Computed values

Crystal & Space group & Functional & Formation energy [eV/atom] \\
\hline
tetragonal TmCo3Ge & P4/nmm & PBE & -0.26 \\
YIn2AlN4 & P2/m & PET-OMAD-S (machine-learned potential) & -0.59 \\